Simulation summary

r2SCAN+rVV10 predicts that a surface Mo atom (bonded to 10 Mo, and to Mo of the adsorbate; level with the adsorbate-free surface's top heavy atom; one of 2 alike) beside reacted MoCl5 (split into ClMo (on Mo) and 4 × Cl (on Mo)) on bare Mo(110) (coverage 0.89 per nm²) (remark: other products may be lower) has a lower end of the Mo–Mo bond-length range of 2.66 angstrom, a maximum bond distance r_max(Mo–Mo) of 3.16 angstrom and a Mo–Mo bond length to the adsorbate of 2.44 angstrom.
DD-RSH-CAM predicts that C on S's site in 1T-HfS2 (space group P-3m1) has a shortest C–Hf separation, defect charge -2 of 2.07 angstrom and a Δr(C) from the lattice site, q = -2 of 0.50 angstrom.
transition-state theory on r2SCAN+rVV10 predicts that the reaction O-H* + MoOCl4 → O-MoCl4(OH)* on amorphous WO3 surface bearing 4.1 OH groups per square nanometer, a model of the native oxide on W metal (10 Pa gas pressure, 1.46 nm² cell) (remark: this method missed its lab check on sticking probabilities; one patch of a glass that a learned potential made; other bonds change too; the product can fall back, so it assumes a further step that takes 1 s; the saddle may be that of another motion; with estimated vibrations) has a log10 of the net rate per site in s⁻¹ at 150 °C, ignoring competing reactions of -11.1, a log10 of the net rate per site in s⁻¹ at 250 °C, ignoring competing reactions of -11.7, a log10 of the net rate per site in s⁻¹ at 350 °C, ignoring competing reactions of -12.1 and a log10 of the net rate per site in s⁻¹ at 450 °C, ignoring competing reactions of -12.4.
CCSD(T)//ωB97X-D3(BJ) predicts that the gas-phase dissociation toluene → C7H7 (SMILES Cc1[c]cccc1) + H (remark: not checked against measurements) has a BDE at 0 K of 4.79 eV.
PBEsol on rescaled r2SCAN geometries predicts that a substrate-free layer, 1.14 nm thick, parallel to the (110) plane of Cu (space group Fm-3m, #225) ([1-10] transport, 9 ML slab, 300 K) (remark: not checked against measurements) has a width-normalized ballistic conductance at ΔEF = -0.2 eV of 17.2 G₀/nm, a width-normalized ballistic conductance at ΔEF = -0.1 eV of 17.6 G₀/nm, a width-normalized ballistic conductance at ΔEF = +0.1 eV of 17.1 G₀/nm and a width-normalized ballistic conductance at ΔEF = +0.2 eV of 17.3 G₀/nm.
DFT (r2SCAN) gives tetragonal YC2 (space group I4/mmm) (remark: not checked against measurements) an AFS (sum of spin-up and spin-down) of 28.7 Å⁻², a vF (Fermi-surface average) of 10.6 ×10⁵ m/s and a N(EF) of 0.247 states/(eV atom).
ωB97M-V/SMD//B3LYP-D4 predicts that the fourth transition state in the aqueous cleavage of the Si-Ge bond of Si(GeH3)2F-GeH3 (a cluster model of SiGe) by F⁻ (3 further explicit waters, etchant at 1 mol/L, associative path; at this point: H transfer) has an intrinsic atomic orbital (IAO) charge on the Si center of 1.26 e and an IAO charge on the leaving Ge of -0.15 e.
rev-vdW-DF2 on r2SCAN+rVV10 geometries predicts that the reaction Si-CH3 + H2O → Si-OH + CH4 of one molecule with one Si-CH3 bond in Si27C18O45H54 supercell representing low-k OSG (SiCOH) with 2 terminal methyls per 3 Si (for one 1.84 Å Si–C bond selected for low product energy, attacked Si coordinated by 3 O and 1 C, leaving C by 3 H and 1 Si, at 107°, 112° and 113° to the breaking bond) (remark: not checked against measurements; the glass is a bond-switching model) has a pre-reaction complex (PRC) formation energy from the free gas molecule and the empty glass host of -0.14 eV.